When 1H-MoS₂ monolayer, free-standing, with two side-by-side S vacancies in the upper S plane and one Re atom is calculated with HSE06+rVV10 on r2SCAN+rVV10 geometries (remark: the same calculation in r2SCAN+rVV10 missed its lab check), the relative energy of the pass-through transition state (zero: adatom on pristine sheet) is -0.15 eV.
We ran rev-vdW-DF2 on r2SCAN+rVV10 geometries on one Re atom on substrate-free graphene with a V_6 hole (one C6 ring removed) and one F attached to each of its 6 rim atoms (remark: the same calculation in r2SCAN+rVV10 missed its lab check) and found that its relative energy of the pass-through transition state (zero: adatom on pristine sheet) is 0.49 eV.
When lone Re atom on a substrate-free h-BN monolayer having a divacancy is calculated with rev-vdW-DF2 on r2SCAN+rVV10 geometries (remark: the same calculation in r2SCAN+rVV10 missed its lab check), the energy at the global minimum site vs. adatom on the pristine sheet is -8.52 eV and the relative energy of the pass-through transition state (zero: adatom on pristine sheet) is -7.38 eV.